DFT results

[SOGGA] Hf3 Pb1 (Pm-3n): density of states within about 0.2 eV of the Fermi level = 1.201 states/eV per atom
[DFT-LDA] Mo3 Ta3 W2 (Pmmm), under biaxial strain of +2% in the (001) plane: density of states within about 0.2 eV of the Fermi level = 0.528 states/eV per atom